Bi2GeO5 (Cmc21, #36), temperature: 300 by Boltzmann equation in PET-MAD, on a structure that the potential relaxed and DFT didn't -> MLIP-BTE ⟨κ_lat⟩ at 300 K 1.55 W/mK, κ_L along the highest-κ_L direction (BTE, MLIP, 300 K) 1.93 W/mK, lowest principal lattice thermal conductivity (LTC) at 300 K from a phonon BTE calculation with a machine learning potential (MLP) 1.28 W/mK, ratio of maximum to minimum directional lattice thermal conductivity at 300 K from the Boltzmann transport equation with a machine learning interatomic potential 1.50, directionally averaged lattice thermal conductivity κ_L of the isotopically pure crystal at 300 K from the phonon BTE with an ML potential 1.56 W/mK, average phonon broadening relative to mode frequency at 300 K from the BTE with a machine-learning force field 4.3 %
Sn2PbS3 (I4/mmm, #139) by r²SCAN+rVV10 -> E_f -0.51 eV atom⁻¹
Hg2MgCa (Fm-3m, #225) by r²SCAN, for the best-conducting or the mean polarisation -> energy of the lowest-lying plasmon mode for the most conducting or the mean polarization 9.53 eV
VLi3S4 (I-42m, #121) by time-dependent r²SCAN -> main EELS peak energy (TDDFT) 18.8 eV
BiBaO2I (Cmcm, #63) by DFT (r2SCAN) -> r2SCAN product of volumetric thermal expansion coefficient and isothermal bulk modulus at 300 K 1.71 MPa/K, (∂T/∂P)_S at 300 K (r2SCAN) 10.9 K/GPa
InNaBr2 (P4/mmm, #123) by perturbation theory for the dielectric response (r²SCAN) -> clamped-ion dielectric constant ε_∞ for polaron modeling 5.16
bismuth oxychloride (Pnma, #62) by r²SCAN+rVV10 -> E_f -1.42 eV atom⁻¹; vs measured: BiOCl (P4/nmm): formation enthalpy = -87.7 kcal/mol (298 K)
vanadium antimonide (Cmcm, #63) by DFT (r2SCAN) -> mean atomic volume 21.0 A^3/atom